crystal; space group; case; functional; remark; result
ZrSiO4; I41/amd; N on O's site next to P on Si's site, in its lowest form at each charge; HSE; not checked against measurements; "minimum principal component of the elastic dipole tensor for q = 0 (positive = expansive) -3.9 eV; median of the three elastic dipole tensor eigenvalues for the defect with charge 0 (positive when the crystal tends to expand) 0.2 eV; largest principal value of the elastic dipole tensor in charge state 0 (positive for lattice expansion) 0.6 eV"
gaseous GeH2(iPr); -; name: dihydrido(isopropyl)germanium; binary-encounter-Bethe (BEB) theory on G0W0 levels//ωB97X-D3(BJ); not checked against measurements; "electron-impact ionization rate constant (Maxwellian EEDF, Te = 2 eV) 5.3e-16 m³/s; electron-impact ionization rate constant (Maxwellian EEDF, Te = 3 eV) 3.7e-15 m³/s; electron-impact ionization rate constant (Maxwellian EEDF, Te = 5 eV) 2.2e-14 m³/s; electron-impact ionization rate constant (Maxwellian EEDF, Te = 10 eV) 1e-13 m³/s"